{"compound": "Zr2VC", "space_group": "P63/mmc", "method": "MACE-MPA-0 (machine-learned potential)", "remark": "without LO-TO splitting", "highest zone-center phonon [cm⁻¹]": 522}
{"compound": "Sr2SnS3", "space_group": "C2/c", "method": "r2SCAN meta-GGA", "onset of strong absorption (10 per μm) [eV]": 2.398, "reflectance at 589 nm [%]": 27.62, "refractive index at 589 nm": 3.215, "extinction coefficient at 589 nm": 0.022, "refractive index at 193 nm": 1.592, "extinction coefficient at 193 nm": 1.383}
{"compound": "La3RhPt2Sn3", "space_group": "P31m, trigonal", "system": "neutral Pt interstitial, 27 atoms per supercell, pure elements as reference", "method": "rMS-RPBEl", "remark": "doubtful: it includes the strain energy of another functional's geometry", "formation energy [eV]": 1.7}
{"compound": "V (vanadium metal)", "space_group": "Fd-3m, cubic", "system": "(0 0 1) facet, 6.3 Å thick film", "method": "GGA-PBEsol", "surface energy [J/m²]": 2.9, "lab value": "V (bcc, Im-3m): mean surface energy = 2.5 J/m²"}
{"compound": "MgZnPb6S6Se2", "space_group": "Imm2", "method": "r²SCAN+rVV10+SOC", "remark": "doubtful: it includes the strain energy of another functional's geometry", "energy of mixing from MgPb3S3Se and ZnPb3S3Se in the Amm2 structure [meV/atom]": 0.537}
{"compound": "SiC2N4", "space_group": "Pn-3m, cubic", "system": "Ga-for-Si substitution, 1-in-8 replacement", "method": "r2SCAN meta-GGA", "lattice constant a [Å]": 6.688, "mean distance from the doped site to its 4 nearest neighbours [Å]": 1.853, "change in volume per atom [%]": 2.109}
{"compound": "HfPo(0 0 1) slab", "space_group": "Fm-3m, cubic", "system": "8.9 Å thick film", "method": "PBEsol+SOC", "remark": "doubtful: it includes the strain energy of another functional's geometry", "surface energy [J/m²]": 0.3}
{"compound": "TiFeCuAl", "space_group": "F-43m, cubic", "method": "TM", "remark": "doubtful: it includes the strain energy of another functional's geometry", "formation energy [eV per atom]": -0.3}
{"compound": "VFe2Sn2Pb", "space_group": "Cmmm, orthorhombic", "method": "r2SCAN meta-GGA", "formation energy [eV per atom]": 0.1}
{"compound": "VSe2N3Cl2", "space_group": "P-1, triclinic", "method": "rev-vdW-DF2", "calculated band gap [eV]": 0.6}
{"compound": "AuCu2Sn3", "space_group": "P-3m1, trigonal", "system": "Al-for-Sn substitution (site 2 of 3), 1-in-18 replacement", "method": "r²SCAN+SOC", "density of states within about 0.4 eV of the Fermi level [states/eV per atom]": 0.316}
{"compound": "Zr4TaN4(0 0 1) slab", "space_group": "I4/m, tetragonal", "system": "4.6 Å thick film", "method": "rev-vdW-DF2", "density of states within about 0.2 eV of the Fermi level [states/eV per atom]": 0.507}
{"compound": "Pb4SnSTe4(0 1 0) slab", "space_group": "Cm, monoclinic", "system": "4.6 Å thick film", "method": "HSE03", "ionization energy [eV]": 4.9}
{"compound": "In3AlP3As", "space_group": "Cm, monoclinic", "system": "neutral As-site vacancy (site 2 of 2), 32 atoms per supercell, pure elements as reference", "method": "HSE06 hybrid DFT", "remark": "doubtful: it includes the strain energy of another functional's geometry", "formation energy [eV]": 3.5}
{"compound": "Cs2PdH2(0 0 1) slab", "space_group": "Pnnm, orthorhombic", "system": "10.8 Å thick film", "method": "HISS+SOC", "calculated smallest direct gap [eV]": 2.456}
{"compound": "VSn", "system": "(10-11) film, about 8 Å thick", "method": "PBEsol+DMFT", "largest lasting moment of a d shell in the paramagnet [μB]": 0.737, "largest instantaneous moment of a d shell [μB]": 2.086, "mass enhancement of the quasiparticles": 1.513}